Computed values

1. tetragonal HgCdK$_{2}$Cl$_{6}$ (P4/mmm): PBE (remark: without LO-TO splitting) top optical phonon 269 cm-1